amorphous MoO3 with an OH density of 4.1 nm⁻², as a model of native Mo oxide, reaction O-H* + MoO2Cl2 → O-MoO2Cl* + HCl at a full inhibitor layer of ethanol (bound by EtOH + OH* → C2H5O* + H2O; 3.4 per nm²), 1.46 nm² surface unit cell by HSE06-D3(BJ)//r2SCAN+rVV10 (remark: not checked against measurements; from a constrained structure, not a true saddle; one patch of a glass that a learned potential made) => apparent barrier (transition state vs. separated reactants) 0.40 eV, activation barrier from the adsorbed state 1.24 eV, transition-state destabilization by the inhibitor (positive if raised), inhibited minus uninhibited surface at their respective best sites 0.14 eV